First-principles data

When fcc lead is calculated with RPBE (remark: doubtful), the density of states within about 0.4 eV of the Fermi level is 0.553 states/eV per atom.